Task: estimate the r2SCAN+rVV10 result for TaF5 on Si(100)-(2×1) with each dimer atom capped by a single Cl (coverage 0.85 per nm², reacted: TaF5Cl (with Cl from the surface, on Si)) (remark: not checked against measurements; counts from the monomer, though the vapour can be largely dimers; other products may be lower).
Answer: reactive adsorption energy from the gas (negative if exothermic) -0.50 eV

Task: estimate the HSE06 on r2SCAN+rVV10 geometries result for non-polar orthorhombic (Pbcn) Hf0.5Zr0.5O2 with C on 3.12% of the anion sites and compensating vacancies on 3.12% of the O sites (stress-free, one quasi-random Hf16Zr16C2O60 cell) (remark: not checked against measurements).
Answer: computed energy gap (counting any defect levels) 3.00 eV

Task: estimate the HSE06 result for B-site Ni (Ni_B) in zinc-blende BN (charge +1, spin 1, about Cs symmetry, nucleus: B with 4 N at 1.55 to 1.56 Å, 2.63 Å from the atom with the most spin, mean of 3 alike).
Answer: ¹¹B quadrupolar coupling constant CQ 0.49 MHz, EFG asymmetry parameter η 0.13, site spin magnetisation (Voronoi-cell integration) 0.005 electrons, l = 0 projected spin population in the atom's PAW sphere 0.002 electrons and site-projected net spin of p character (PAW sphere) 0.003 electrons

Q: What does RPBE//rev-vdW-DF2 give for RuO4* → RuO3* + O* on Ru/Si-terminated CsCl-type RuSi(110) with 12.3 O/nm² preadsorbed (0.97 nm² cell) (remark: the layer has a lower arrangement that the search missed; the barrier may be too high, as the path starts above the reactants' lowest state; the surface itself rearranges; the layer rearranges into a higher form than its reference, and a lower one may exist; the search may have missed a lower arrangement of the layer; may include a further rebuilding of the surface; an earlier saddle may be higher)?
A: The transition-state destabilization relative to the clean surface, both energies referenced to the gas (positive = less stable) is 0.90 eV.

Task: estimate the RPBE//rev-vdW-DF2 result for H atom transfer from adsorbed CH2CHCH to the Al-terminated Ni2Al3(10-11) surface, leaving CH2CCH*.
Answer: ETS − EIS, with the adsorbed reactant as initial state 1.39 eV

Q: What does RPBE give for a single Zr adatom at a close-packed step of fcc Co(100) (remark: the same calculation in r2SCAN+rVV10 missed its lab check on barriers)?
A: The migration barrier on the upper terrace, by hopping is 0.349 eV, the hop barrier for an adatom attached at the step's foot, moving along the step is 0.152 eV, the Ea for step descent by hopping (initial state at the upper step edge) is 0.984 eV, the Ehrlich-Schwoebel (ES) barrier, hopping mechanism, as descent saddle minus terrace saddle is 0.761 eV, the push-out barrier for step descent, from the upper edge is 0.484 eV and the Ehrlich–Schwoebel barrier for exchange (step-descent saddle energy minus terrace saddle energy) is 0.261 eV.

Task: estimate the ωB97X-D3(BJ) result for the reactant complex of the gas-phase protolysis WBr5 + HCOOH → W(HCOO)Br4 + HBr (doublet).
Answer: ΔS(298 K, 1 bar) relative to separated reactants -169.3 J/(mol K), total Hirshfeld charge of the reactant 1 fragment -0.16 e and net unpaired spin population on the atoms from the first reactant 0.97

Q: What does PBE0-D3(BJ)//ωB97X-D3(BJ) give for the gas-phase dissociative electron attachment e⁻ + Cr(CO)5(CNMe) → Cr(CO)5 + CNMe⁻ (as loosely held pieces) (CNMe: methyl isocyanide) (remark: not checked against measurements)?
A: The Eth (thermochemical, 0 K) is 2.36 eV.

Task: estimate the HSE06 at r2SCAN's lattice result for interstitial H in ZrSiO4 in I41/amd (charge -1, C2h symmetry, local vibrational mode: the highest of 2) (remark: rough, as the stretch pulls hard on its neighbours).
Answer: vibrational frequency in the harmonic approximation 2156 cm^-1

Q: What does RPBE//rev-vdW-DF2 give for the bond scission CH3CH(CH3)OH(a) → CH3CH(CH2)OH(a) + H(a) on Mo(110) with an ethylbenzene adlayer of 1.7 molecules/nm² (1.75 nm² cell, PhEt: ethylbenzene) (remark: the search may have missed a lower arrangement of the layer; the reactant is unbound in this method, so this means little)?
A: The ETS − EIS, with the adsorbed reactant as initial state is 0.89 eV.

Task: estimate the HSE06 result for a gallium vacancy near the interface of SiO2 with the (1-100) surface of GaN (1.5 Å into the GaN from interface 2, at a site bonded to 4 N) (remark: one site in one model).
Answer: integrated spin density in charge state 0 3 μ_B, shortest N-N distance across the vacancy in charge state 0 3.51 Å and largest atomic Hirshfeld spin population, on N, charge state 0 0.76 μ_B

Task: estimate the r2SCAN+rVV10 result for the reaction WF6 → WF5* + F* (dissociative adsorption) on clean GaN(10-10) (0.99 nm² cell) (remark: the saddle covers only a later part of the step).
Answer: transition-state Bader charge of the reacting Ga atom 1.78 e, transition-state Bader charge of the reacting N atom -1.55 e, transition-state Bader charge of the reacting W atom 3.29 e and transition-state Bader charge of the reacting F atom -0.74 e